Calculated properties

compound  symmetry  case  method  bulk modulus B [GPa]  observed
Ag1 O3 P1  R-3  -  DFT (PBEsol)  145  -
As2 Be1 Si1  Amm2  -  PET-OMat-S (machine-learned potential)  72  -
TiNiGe half-Heusler  -  -  DFT (PBEsol)  160  -
YAlO2S  P4mm  -  SevenNet-l3i5 (machine-learned potential)  114  -
Mo1 Pd3  P6_3/mmc  -  DFT (PBEsol)  238  -
GeS2  P42/nmc  -  r2SCAN+D3(BJ)  34  GeS2 (amorphous): bulk modulus 13.5 GPa
Ag1 As1 Cd1 S4  I-4  -  PET-OMat-S+D3(BJ) (machine-learned potential)  28  -
Al1 Hf1 N6 Zr4  C2/m  -  DFT (PBEsol)  160  -
Al1 As6 B1 Ga4  P3m1  -  PET-OMat-S (machine-learned potential)  67  -
Cu3 In3 Ni4  P2/m  -  MACE-MPA-0 (machine-learned potential)  102  -
Cd4 Se1 Sn1 Te4  I4/mmm  -  PET-MAD-S 1.6 (machine-learned potential)  50  -
ordered AlP0.75As0.25  R3m  -  DFT (PBEsol)  83  -
Ca1 Cd1 Sn1  P6_3/mmc  -  r2SCAN meta-GGA  37  -
Al8 Fe4 Hf1  I4/mmm  at 5 GPa  r2SCAN meta-GGA  157  -
Cs2 I6 Nb1  Fm-3m  -  DFT (PBEsol)  12  -
Mo2 W5  R-3m  -  PET-MAD-S 1.6 (machine-learned potential)  228  -